Q: What does r²SCAN+D3(BJ) give for a neutral Te-on-Ti antisite in Ti3VTe8 [R-3m] (24-atom cell)?
A: The mean outward NN displacement Δr around the defect is 0.152 angstrom and the maximum atomic displacement in the host lattice is 0.154 angstrom.

Task: estimate the HSE06 result for the point defect Sc_{Mo} in cubic Ba2NbMoO6 [Fm-3m] (1 of 4 replaced).
Answer: electronic DOS in a window of about ±0.4 eV centered on the Fermi energy 0.005 states/eV per atom, net μ_spin per cell 9 μ_B and maximum site-projected spin moment 1.835 μ_B

Task: estimate the r²SCAN+rVV10 result for CrI3 [R-3].
Answer: volume 34.1 Å³ per atom

Task: estimate the HSE06 result for the (100) surface of tetragonal Sc4AsTe3 [I4/mmm] (14.2 Å slab).
Answer: calculated energy band gap 0.00 eV

Task: estimate the SevenNet-0 (machine-learned potential) result for monoclinic Rh3CoRu4 [P2/m].
Answer: Voigt–Reuss–Hill shear modulus 48.30 GPa, Hill Young's modulus E_H 136.5 GPa, highest Gamma-point phonon wavenumber of the calculated cell 225.3 cm^-1, ΔH_mix relative to Rh3Co5 (P2/m) and Rh3Ru5 (P2/m) 29.91 meV/atom, ν (Hill average) 0.413 and aggregate compressional wave velocity V_P 5.273 km/s

Task: estimate the HSE06 result for orthorhombic CaEuFe4Si4 [Cmmm].
Answer: electronic DOS in a window of about ±0.4 eV centered on the Fermi energy 0.353 states/eV per atom, degree of spin polarisation around E_F 10.79 % and maximum site-projected spin moment 6.864 μ_B

Q: What does HSE06 give for the (110) surface of ScCoCuIn [F-43m] (6.6 Å film)?
A: The magnetic moment per atom is 0.31 μB/atom.

Q: What does HSE06+D3(BJ) give for monoclinic Ta3W3S6SbTe5 [Cm] (far configuration)?
A: The electronic DOS in a window of about ±0.4 eV centered on the Fermi energy is 0.378 states/eV per atom.